- AlGdO6Te (space group P-31c): DFT (r2SCAN) (remark: the magnetic order is undecided) maximum on-site magnetic moment 6.88 Bohr magnetons, magnetic polarization J 0.75 T, energy of the lowest non-ferromagnetic order relative to the ferromagnetic state 0.0 meV per magnetic atom